## N interstitial near the amorphous Al2O3/amorphous InGa3Zn2O8 interface, 0.7 Å into the amorphous InGa3Zn2O8 from interface 2, bonded to 1 In + 2 O at charge +3, bonded to 1 Ga + 1 O + 2 Zn at charge -1
HISS results
remark: one site in one model; includes a wider rearrangement of the stack; not converged with the cell's size; the same calculation in HSE06 missed its lab check
(+3/+2) charge transition level above the a-InGa3Zn2O8 VBM: 2.20 eV

## near-interfacial V_O defect with one N atom added, a-HfO2 on a-InGa3Zn2O8, depth in a-HfO2 = 2.0 Å, relative to interface 1
HSE results
remark: one site in one model; one charge is only metastable; the defect moves or rebonds away from this site; includes a wider rearrangement of the stack; this method missed its lab check
(+4/+3) charge transition level above the a-InGa3Zn2O8 VBM: 3.08 eV
(+3/+2) charge transition level above the a-InGa3Zn2O8 VBM: 3.36 eV